First-principles data

P63/mmc Hf2S(0001) on F-43m ZnTe(110) | r2SCAN+rVV10 (remark: this method failed a lab check: work of separation) | work of interfacial separation: 2.26 J/m²